Computed values

We ran LDA on La$_{2}$PbSnO$_{6}$ in P4/mmm (remark: doubtful: it includes the strain energy of another functional's geometry) and found that its formation energy is -2.04 eV per atom. We ran PBE on PbGe4Se2Te3 in I4mm and found that its formation energy is -0.15 eV per atom. We ran PET-MAD-S 1.6 (machine-learned potential) on Al$_{6}$N$_{5}$P in P3m1 and found that its formation energy is -1.34 eV per atom. When PtGe$_{2}$ in Cmce is calculated with r2SCAN, the formation energy is -0.25 eV per atom. When MnFePt2 in P4/mmm is calculated with PET-OMat-S (machine-learned potential), the formation energy is -0.28 eV per atom. When chalcopyrite ZnGeSb2 in I-42d is calculated with PBE, the formation energy is -0.02 eV per atom. When Sr$_{3}$ZrOsO$_{7}$ in I4mm is calculated with optB88-vdW (remark: doubtful: it includes the strain energy of another functional's geometry), the formation energy is -2.96 eV per atom. When MgPbO$_{2}$ in P4mm is calculated with SCAN (remark: doubtful: it includes the strain energy of another functional's geometry), the formation energy is -1.87 eV per atom. We ran MACE-MPA-0 (machine-learned potential) on Mn$_{3}$Fe$_{3}$GaSi in R3m and found that its formation energy is -0.19 eV per atom. We ran PBE+U on RbK₃V₂O₆ in P6₃/mcm and found that its formation energy is -1.97 eV per atom. We ran SevenNet-l3i5 (machine-learned potential) on stannite Cu2CdSnSe4 in I-42m and found that its formation energy is -0.38 eV per atom. When GaAlP2 in Cm is calculated with MACE-MPA-0 (machine-learned potential), the formation energy is -0.52 eV per atom. When CdMg$_{3}$O$_{4}$ in P4mm is calculated with PBE+D3 (remark: doubtful: it includes the strain energy of another functional's geometry), the formation energy is -1.73 eV per atom. We ran PBE on Tm$_{2}$Co$_{5}$Sn$_{9}$ in I4/mmm and found that its formation energy is -0.04 eV per atom. We ran r2SCAN on YAu$_{2}$Cd in Fm$\bar{3}$m and found that its formation energy is -0.73 eV per atom. When InAlO$_{3}$ in R32 (R32 configuration, 12% heteroatomic pairs) is calculated with SevenNet-0+D3(BJ) (machine-learned potential), the formation energy is -2.31 eV per atom. When Fe$_{4}$Co$_{3}$Pd in P4/mmm is calculated with PBE, the formation energy is 0.01 eV per atom. We ran PBEsol on CuZnO$_{2}$ in P3m1 and found that its formation energy is -0.94 eV per atom. When Cd₄SSeTe₂ in Pm is calculated with r²SCAN+rVV10 (remark: doubtful: it includes the strain energy of another functional's geometry), the formation energy is -0.60 eV per atom. When MgAl$_{2}$NbO$_{6}$ in R32 is calculated with r2SCAN, the formation energy is -2.85 eV per atom. When LiFeF$_{4}$ in P2$_{1}$/c is calculated with PBE+U, the formation energy is -2.85 eV per atom. When WNiSi4 in C2/m is calculated with LDA, the formation energy is -0.25 eV per atom. When HfZrC$_{2}$ in Imma is calculated with PET-OMat-S (machine-learned potential), the formation energy is -0.96 eV per atom. When HfTaSiO$_{6}$ in Imm2 is calculated with r2SCAN, the formation energy is -2.72 eV per atom. When InAl5N6 in P3m1 is calculated with MACE-MPA-0 (machine-learned potential), the formation energy is -1.15 eV per atom. We ran PBEsol on Ta$_{2}$NbCN$_{2}$ in Pm (remark: doubtful: it includes the strain energy of another functional's geometry) and found that its formation energy is -1.15 eV per atom. When Sc$_{2}$BiAlO$_{6}$ in P$\bar{6}$m2 is calculated with LDA (remark: doubtful: it includes the strain energy of another functional's geometry), the formation energy is -2.77 eV per atom. We ran LDA on PdIn$_{4}$ in Ccce (remark: doubtful: it includes the strain energy of another functional's geometry) and found that its formation energy is -0.18 eV per atom. We ran LDA on YLaAl$_{2}$O$_{6}$ in P$\bar{3}$m1 (remark: doubtful: it includes the strain energy of another functional's geometry) and found that its formation energy is -3.47 eV per atom. We ran PBEsol on Ga4BiAs2Sb in Pmm2 and found that its formation energy is -0.13 eV per atom. When SnHgSTe in Pmn21 is calculated with rev-vdW-DF2, the formation energy is -0.13 eV per atom. We ran PET-MAD-S 1.6 (machine-learned potential) on Ag$_{2}$In$_{2}$SeS$_{3}$ in C2 and found that its formation energy is -0.57 eV per atom.